{"formula": "the reaction Al(CH3)(Cp)* → Al(CH3)* + (Cp)* on Al/Ru-terminated RuAl(110)", "xc": "RPBE//rev-vdW-DF2", "remark": "this method puts whole depositions too far uphill; an adsorbate's ring lies on the surface, and has nearly left its metal", "reaction energy relative to isolated adsorbed species, without coadsorbate interactions [eV]": -0.51}
{"formula": "α-cristobalite SiO2(101) with 4.9 single silanols per nm²", "case": "band of the O-H stretch of weakly hydrogen-bonded OH bonded to Hf and Si (one mode per cell) at the reacting site after the step O-HfBr3* + NH3 → O-HfBr2(NH2)* + HBr (earlier: HfBr4 binds at O-H and loses Br as HBr), 1.6 nm² cell", "xc": "DFT-PBEsol", "remark": "not checked against measurements; another conformer than in r2SCAN+rVV10; the product may have lower forms", "absolute IR intensity A per cell (E-field perpendicular to the surface) [km/mol]": 22}
{"formula": "AlN(10-10), with one F on each top Al and one H on each top N", "case": "surface F atom (bonded to B of the adsorbate; 1.1 Å above the adsorbate-free surface's top heavy atom) beside reacted BCl3 (split into BCl2F (with F from the slab, with no bond to the surface) and Cl (on Al)), areal coverage of 1.08 per square nanometer", "xc": "r²SCAN+rVV10", "remark": "other products may be lower", "F–B(ads) bond length [Å]": 1.33}
{"formula": "the reaction RuO4* → RuO3* + O* on Ru/Si-terminated CsCl-type RuSi(110) precovered with 14.4 Si per nm²", "case": "0.97 nm² cell", "xc": "r²SCAN+rVV10//rev-vdW-DF2", "remark": "the same calculation in rev-vdW-DF2 missed its lab check on clean surfaces' barriers; the surface itself rearranges; the layer rearranges into a higher form than its reference, and a lower one may exist; it may split as it lands; the barrier may be far too high, as the top wasn't joined to the reactant; no saddle, as the path falls straight to the products; further bonds break past the saddle", "E_a along the proposed path (from the adsorbed reactant) [eV]": 0.52}
{"formula": "reaction AlH2(Me-amd)* → AlH2* + Me-amd* on Al-terminated NiAl(100)", "case": "Me-amd: N,N'-dimethylacetamidinate", "xc": "RPBE//rev-vdW-DF2", "remark": "this method puts whole depositions too far uphill", "reaction energy relative to isolated adsorbed species, without coadsorbate interactions [eV]": -0.06}
{"formula": "bare Co(0001) surface", "case": "surface Co atom (bonded to 9 Co, and to Al and Cl of the adsorbate; 0.1 Å above the adsorbate-free surface's top heavy atom) beside the adsorbed product of the step AlCl3 → AlCl2* + Cl*, areal coverage of 1.19 per square nanometer", "xc": "PBEsol ΔSCF on r²SCAN+rVV10 geometries", "remark": "its lab check passed, but had no case like this; its calibration, in a metal, may not carry over; the product may have lower forms; about the mean of a spin-split line", "Co 2p3/2 binding energy (referenced to the Fermi level, calibrated to one measured line) [eV]": 778.12}
{"formula": "a single W adatom on Ag(111) under 3% of biaxial compression", "xc": "r²SCAN+rVV10", "remark": "this method missed its lab check on metal adatoms", "adsorption energy relative to the free atom (negative = bound) [eV]": -2.236}
{"formula": "a shorted capacitor of wurtzite Al0.67Sc0.33N (0001) between Mo(110) electrodes", "case": "8 cation planes thick, ordered alloy with zigzag chains of the rarer cation, bcc Mo strained to fit the film, abrupt single-domain model, with 1/3 N added for each outermost cation at its top interface, polarized toward the top interface, planes counted from the interface that the polarization points away from", "xc": "r²SCAN+rVV10", "remark": "not checked against measurements", "avg. cation Bader charge, cation plane no. 1 [e]": 2.18, "avg. cation Bader charge, cation plane no. 2 [e]": 2.23, "avg. cation Bader charge, cation plane no. 3 [e]": 2.23, "avg. cation Bader charge, cation plane no. 4 [e]": 2.23, "avg. cation Bader charge, cation plane no. 5 [e]": 2.23, "avg. cation Bader charge, cation plane no. 6 [e]": 2.22}
{"formula": "a Ge dangling bond (backed by three Ge) with added F near the interface of nitrided GeO2 on Ge(001)", "case": "0.9 Å into the Ge from interface 2", "xc": "DFT (r2SCAN)", "remark": "one site in one model; the site was built around H, so may be tight; a lower structure may be missing; the defect moves or rebonds away from this site; not checked against measurements", "energy released on binding a free F atom, with the defect in charge state -1 both before and after [eV]": 2.01}
{"formula": "ScAl7N8", "sg": "Cm", "case": "Pt on Al's site, an ordered alloy, on the 2a site with 4 N neighbours at a mean 1.91 Å", "xc": "hybrid DFT (HSE06)", "d_NN(Pt–N) at q = -1 [Å]": 2.13, "Pt displacement from the ideal lattice site, charge state -1 [Å]": 0.31, "d_NN(Pt–N) at q = -2 [Å]": 2.08, "Pt displacement from the ideal lattice site, charge state -2 [Å]": 0.51, "d_NN(Pt–N) at q = -3 [Å]": 2.09, "Pt displacement from the ideal lattice site, charge state -3 [Å]": 0.58}
{"formula": "rutile germanium dioxide", "case": "Mo-for-Ge substitution, overall spin moment 2 μB when the defect charge is 0, 3 μB when it is -1", "xc": "DFT (r2SCAN)", "remark": "one charge would lose its carrier to a band; such energies were too low in their lab check", "vertical photoionization energy for electron emission from charge state -1 [eV]": 0.37, "photon energy of vertical emission on hole capture at charge -1, if radiative [eV]": 2.14}
{"formula": "reaction Cu(hfac)(vtms)* → Cu(CF3C(O)CC(CF3)O)(vtms)* + H* on Al-terminated θ-CuAl2(001) precovered with 5.5 C2H5 per nm²", "case": "1.83 nm² cell, hfac: hexafluoroacetylacetonate, vtms: vinyltrimethylsilane, SiC5H12", "xc": "harmonic transition-state theory on RPBE//rev-vdW-DF2", "remark": "the surface itself rearranges; it may split as it lands; the layer rearranges into a higher form than its reference, and a lower one may exist; may be too fast, as any rise to the separated fragments isn't counted; the reactant is unbound in this method, so this means little", "log₁₀ of the forward rate constant k_f (s⁻¹) at 200 °C": -52.9, "log₁₀ of the forward rate constant k_f (s⁻¹) at 300 °C": -41.8, "log₁₀ of the forward rate constant k_f (s⁻¹) at 400 °C": -34.0}
{"formula": "the reaction Rh(EtCp)(cod)* → Rh(cyclo[C(CHCH3)CHCHCHCH])(cod)* + H* on Rh(211)", "case": "cod: 1,5-cyclooctadiene", "xc": "optB88-vdW//rev-vdW-DF2", "remark": "the same calculation in rev-vdW-DF2 missed its lab check", "transition-state energy referenced to the vapor-phase reactant [eV]": -2.58}
{"formula": "decomposition of surface-bound RuOF4 to surface-bound RuF4 and O on Ru(0001) with 23.6 coadsorbed B atoms per nm²", "case": "lateral cell area: 1.02 nm²", "xc": "harmonic transition-state theory on RPBE//rev-vdW-DF2", "remark": "it may split as it lands; the layer has a lower arrangement that the search missed; the surface itself rearranges; the layer rearranges into a higher form than its reference, and a lower one may exist; the search may have missed a lower arrangement of the layer; may be too fast, as any rise to the separated fragments isn't counted; further bonds break past the saddle", "log₁₀ of the forward rate constant k_f (s⁻¹) at 200 °C": 11.2, "log₁₀ of the forward rate constant k_f (s⁻¹) at 300 °C": 11.4, "log₁₀ of the forward rate constant k_f (s⁻¹) at 400 °C": 11.6}
{"formula": "O migration along a Σ3 [1-10](112) symmetric tilt boundary of bcc-Ta", "xc": "RPBE", "remark": "the same calculation in r2SCAN missed its lab check", "substitutional O energy relative to the most stable O site there [eV]": 1.99, "energy penalty for interstitial occupancy by O relative to its most stable state there [eV]": 0.00}
{"formula": "Mo((CH3)3CN)2(N(CH3)2)2* → Mo(CH3C(CH2)(CH3)N)((CH3)3CN)(N(CH3)2)2* + H* on Mo(110) with 4.6 CO/nm² preadsorbed", "case": "lateral cell area: 1.75 nm²", "xc": "RPBE//rev-vdW-DF2", "remark": "any barrier to entering the layer is left out", "transition-state energy referenced to the vapor-phase reactant [eV]": 0.78}
{"formula": "α-alumina", "sg": "R-3c", "case": "Hf-for-Al substitution paired with a C-for-O substitution, charge 0, spin 1/2, about C1 symmetry, nucleus: O with 3 Al at 1.84 to 1.99 Å and 1 Hf at 2.06 Å, 4.05 Å from the atom with the most spin", "xc": "hybrid DFT (HSE06)", "¹⁷O principal hyperfine coupling constant (smallest in magnitude) [MHz]": -11.3, "¹⁷O HFC principal value A_ii (second largest in magnitude) [MHz]": -11.5, "largest-magnitude principal value of the ¹⁷O hyperfine tensor [MHz]": -24.4, "core-polarisation term of the isotropic ¹⁷O HFCC [MHz]": 3.31}
{"formula": "monoclinic zirconia", "sg": "P21/c", "case": "Mg-for-Zr substitution paired with a Cl-for-O substitution, charge 0, spin 1/2, on the O site with 3 Zr at a mean 2.09 Å, about C1 symmetry, nucleus: Cl with 1 Mg at 2.34 Å, 3 Zr at 2.49 to 3.26 Å and 1 O at 2.50 Å, part of the defect, 2.5 Å from the atom with the most spin", "xc": "r²SCAN on HSE06 geometries", "remark": "this charge is never the stable one", "³⁵Cl quadrupole coupling constant [MHz]": -16.1, "site spin magnetisation (Voronoi-cell integration) [electrons]": 0.112}
{"formula": "Ta3N5 in the amorphous state", "case": "reaction Ta-N + NH3 → Ta-NH2 + H-N of one molecule with one Ta-N bond, for one 2.04 Å Ta–N linkage taken as typical, its attacked Ta having 6 bonds to N and its outgoing N bridging 4 Ta at 99°, 112° and 127° to the linkage", "xc": "r²SCAN+rVV10", "remark": "this method missed its lab check on reaction energies; a learned potential made the glass; other bonds change too; the search is unsure in glasses with a metal; the attacked bond doesn't fully break", "ΔE_rxn (vs. free molecule + empty glass, negative = favourable) [eV]": 1.13}
{"formula": "h-La2O3(0001), bare", "case": "etch step *LaBr2 + HBr(g) → *LaBr2-Br + H (on 1 O), where Br is shared with La (HBr splitting its H-Br bond; once the site has reacted with 2 HBr), 1.20 nm² slab model", "xc": "r²SCAN+rVV10", "remark": "the saddle may be that of another motion", "ΔZPE‡ (relative to the adsorbed state) [eV]": -0.02, "vibrational zero-point correction to the saddle-point energy relative to the infinitely separated reactants [eV]": 0.02}
{"formula": "an extra H atom in amorphous Ti47N33O20", "case": "mean over cells, without zero-point energy", "xc": "PBEsol on rescaled r²SCAN geometries", "remark": "not checked against measurements; a learned potential made the glass", "energy of solution per solute atom at the most favorable site with respect to gas-phase H2 [eV]": -0.62}
{"formula": "polar orthorhombic (Pca21) HfO2 with Ba on 3.12% of the cation sites and Ta on 6.25% of the cation sites", "case": "stress-free, one quasi-random Hf29Ta2BaO64 cell, uniform polarization reversal through the tetragonal structure", "xc": "DFT-PBEsol", "remark": "not checked against measurements", "polarisation switching barrier [meV per formula unit]": 65.6, "relative energy of the reversed state (initial state = 0, dopants not redistributed) [meV per formula unit]": -6.7, "P_sp (half the switching charge along c) [μC/cm2]": 54.1}
{"formula": "gaseous Si(CH3)3(SCH3)", "xc": "ωB97X-D3(BJ)", "dipole moment [D]": 1.82}
{"formula": "HfO2/SiO2 gate stack on Si0.75Ge0.25(001) biaxially strained to Si", "case": "Ge atom (bonded to 2 Si at 2.33 to 2.35 Å, 1 Ge at 2.42 Å and 1 Sb at 2.60 Å; bonded to the added Sb; 1.9 Å into the Si0.75Ge0.25 from the Si0.75Ge0.25/SiO2 interface at the channel's lower face) at a Si dangling bond (backed by two Ge and one Si) with Sb in place of the Si (charge 0; 0.2 Å into the Si0.75Ge0.25 from the Si0.75Ge0.25/SiO2 interface at the channel's lower face) in a stack", "xc": "PBEsol ΔSCF on HSE06 geometries", "remark": "atoms' shifts narrowly missed their lab check; one small model of the interface; the alloy is an ordered stand-in", "ΔE_B(Ge 2p) relative to the same atom in the defect-free system [eV]": 0.06, "contribution of initial-state effects to the germanium 2p XPS shift compared with the same atom without the defect [eV]": 0.09, "contribution of final-state screening to the germanium 2p XPS shift compared with the same atom without the defect [eV]": -0.03}
{"formula": "amorphous In-Ga-O with In:Ga = 1:5", "case": "Ga atom (bonded to 4 O; 3.47 Å from the defect) at an O vacancy (charge +2; the missing O was bonded to 3 Ga; nearest metals Ga at 1.9 Å, Ga at 1.9 Å, Ga at 2.0 Å, Ga at 3.5 Å and Ga at 3.6 Å)", "xc": "HSE06 on r²SCAN geometries", "remark": "such values missed their lab check; a learned potential made the glass", "⁷¹Ga C_Q [MHz]": -14.2}
{"formula": "monoclinic hafnium oxide", "sg": "P21/c", "case": "Sr-for-Hf substitution paired with a N-for-O substitution, charge +2, spin 1/2, on the O site with 3 Hf at a mean 2.08 Å, about C1 symmetry, nucleus: O with 4 Hf at 2.09 to 2.28 Å, 2.43 Å from the atom with the most spin", "xc": "r²SCAN on HSE06 geometries", "remark": "in a test radical the isotropic part was over 25% off the all-electron value", "¹⁷O A_iso [MHz]": -12.2, "anisotropic part b of the ¹⁷O hyperfine interaction (A∥ = a_iso + 2b) [MHz]": -3.60}
{"formula": "amorphous oxide with a metal composition of In:Ga:Zn = 3:2:1", "case": "In atom (neighbours O at 2.05, 2.10, 2.12, 2.14 and 2.19 Å; nearest metal Ga at 3.09 Å; 3.77 Å from the defect) at an O vacancy holding one H (charge 0; as H on metal; the missing O was bonded to 1 In, 1 Ga and 2 Zn; nearest metals Zn at 1.9 Å, Ga at 1.9 Å, Zn at 2.4 Å, In at 2.4 Å and Ga at 2.6 Å)", "xc": "DFT (r2SCAN)", "remark": "not checked against measurements; a learned potential made the glass; this method's Ga and In couplings were 30 to 70% too small in two measured radicals; the isotropic part lacks core polarization; this form is never the stable one in HSE06", "isotropic part of the ¹¹⁵In hyperfine tensor [MHz]": 36.6, "weakest principal hyperfine coupling to the indium-115 nucleus [MHz]": 34.6, "¹¹⁵In hyperfine interaction along the principal axis of second-strongest coupling [MHz]": 34.7, "¹¹⁵In hyperfine coupling tensor principal component (largest in magnitude) [MHz]": 40.6}
{"formula": "CH3N(CH2)CH2CH2N(CH3)CH3(ads) → CH3N(CH3)CH2CH2N(CH2)CH2(ads) + H(ads) on CoSi2(110) with mixed Co/Si termination", "xc": "harmonic transition-state theory on optB88-vdW//rev-vdW-DF2", "remark": "the same calculation in rev-vdW-DF2 missed its lab check on barriers; the barrier may be too low, as DFT didn't follow the whole path", "log₁₀ of the forward rate constant k_f (s⁻¹) at 200 °C": 1.7, "log₁₀ of the forward rate constant k_f (s⁻¹) at 300 °C": 3.6, "log₁₀ of the forward rate constant k_f (s⁻¹) at 400 °C": 5.0, "lg(k_rev/s⁻¹) at 300 °C, site-normalised, unit coverages": 5.4}
{"formula": "bare TiN(100) surface", "case": "surface Ti atom (bonded to 5 N, and to In of the adsorbate; 0.1 Å below the adsorbate-free surface's top heavy atom; one of 2 alike) beside the adsorbed product of the step InMe2* → InMe* + Me* (earlier: InMe3 dissociates at its bond to Me), areal coverage of 0.86 per square nanometer", "xc": "PBEsol ΔSCF on r²SCAN+rVV10 geometries", "remark": "its lab check passed, but had no case like this; the program warned about the relaxation's electronic state; the product may have lower forms", "Ti 2p3/2 binding energy shift relative to the substrate peak [eV]": -0.06}
{"formula": "aqueous [Cu(C10H8N2)(H2O)2]⁺", "case": "distorted tetrahedral, singlet, ligand bound by 2 ring N; ligand, in any protonation state: 2,2′-bipyridine", "xc": "ωB97M-V/SMD//B3LYP-D4 with no outer waters", "intrinsic atomic orbital (IAO) charge of the Cu atom [e]": 0.75, "intrinsic atomic orbital charge on the 2,2′-bipyridine ligand [e]": 0.13, "average H2O ligand charge (IAO) [e]": 0.06, "q_IAO(most positive H) [e]": 0.428}
{"formula": "wurtzite AlN with Ca on 6.25% of the cation sites and compensating vacancies on 2.08% of the N sites", "case": "stress-free, one quasi-random Al45Ca3N47 cell, uniform polarization reversal through the layered hexagonal structure", "xc": "r²SCAN+rVV10", "remark": "this method missed its lab check; real films switch at far lower fields", "intrinsic switching field from the maximum slope of the energy path, forward [MV/cm]": 28.1, "homogeneous-switching coercive field from the path's steepest slope, backward [MV/cm]": 29.0}
{"formula": "4H-silicon carbide", "case": "vanadium-for-Si substitution paired with antisite Si on the C sublattice, 4H polytype, charge +3, Cs symmetry, atom: the defect's Si, with 3 C and 1 V as neighbours", "xc": "DFT (r2SCAN)", "on-site IFC along the stiffest principal axis (rest of the lattice fixed) [eV/Å²]": 47.0, "self-force constant along the middle principal axis with the rest of the lattice frozen [eV/Å²]": 17.2, "smallest eigenvalue of the on-site force-constant matrix with all other atoms held fixed [eV/Å²]": 9.77}